| crystal | system | theory | remark | C_Q(¹⁷O) [MHz] |
|---|---|---|---|---|
| amorphous indium zinc oxide with an atomic In:Zn ratio of 1:2 | O atom (bonded to 1 In and 3 Zn at 1.98 to 2.18 Å), defect-free, quenched sample 3 | LAK on r2SCAN geometries | such values missed their lab check; a learned potential made the glass | -2.06 |